CH2C(O)CHC(O)CHO + O → CH2C(O)CHC(O)CO + OH reaction with all species adsorbed on Cu(111); harmonic transition-state theory on r²SCAN+rVV10//rev-vdW-DF2 (remark: the same calculation in rev-vdW-DF2 missed its lab check on barriers); log10 of the site-normalized forward rate constant in s⁻¹ at unit coverages, 200 °C 1.8; log10 of the site-normalized forward rate constant in s⁻¹ at unit coverages, 300 °C 3.9; log10 of the site-normalized forward rate constant in s⁻¹ at unit coverages, 400 °C 5.4; log10 of the backward rate constant in site⁻¹ s⁻¹ at 300 °C and unit coverages 4.4